Compound; Case; Theory; Remark; Result
reaction Ru(cod)(CO)3* → Ru(CO)3* + cod* on Ru(0001) precovered with 1.3 cod per nm²; 1.59 nm² cell, cod: 1,5-cyclooctadiene; harmonic transition-state theory on RPBE//rev-vdW-DF2; "only an estimate, as no saddle converged; may be too fast, as any rise to the separated fragments isn't counted"; log10 of the reaction probability per collision from the gas (300 °C, if the layer doesn't block it) -20.2
decomposition of adsorbed Rh(acac)3 to adsorbed Rh(acac)2 and adsorbed acetylacetonate on the rhodium (111) surface precovered with 23.5 boron atoms per square nanometer; 1.57 nm² cell, acac: acetylacetonate; harmonic transition-state theory on RPBE//rev-vdW-DF2; "the layer has a lower arrangement that the search missed; the surface itself rearranges; the search may have missed a lower arrangement of the layer; DFT didn't follow the whole path; may be too fast, as any rise to the separated fragments isn't counted"; log10 of the reaction probability per collision from the gas (300 °C) -23.6
reaction CH3OH* → CH3* + OH* on Mo(110) precovered with 1.1 PhMe per nm²; 1.75 nm² surface supercell; harmonic transition-state theory on optB88-vdW//rev-vdW-DF2; "the same calculation in rev-vdW-DF2 missed its lab check on clean surfaces' barriers; any barrier to entering the layer is left out"; log10 of the reaction probability per collision from the gas (300 °C, if the layer doesn't block it) -2.8
bond cleavage in CH3OH* to yield CH2OH* and H* on Ir(211) with an acetylacetonate adlayer of 1.6 ligands nm⁻²; 1.82 nm² cell, acac: acetylacetonate; harmonic transition-state theory on optB88-vdW//rev-vdW-DF2; "the same calculation in rev-vdW-DF2 missed its lab check on clean surfaces' barriers; the layer has a lower arrangement that the search missed; the layer rearranges into a higher form than its reference, and a lower one may exist; the search may have missed a lower arrangement of the layer; any barrier to entering the layer is left out"; log10 of the reaction probability per collision from the gas (300 °C, if the layer doesn't block it) -0.6